1. Ta_5 cluster on monolayer WS<sub>2</sub>, lowest-energy isomer identified, without surface reaction: PBEsol (remark: the same calculation in r2SCAN+rVV10 missed its lab check; a much lower form may have been missed; rests on an intact structure that is metastable against reacting with the surface) fragmentation energy, N → 3 + 2 atoms, both fragments adsorbed 5.47 eV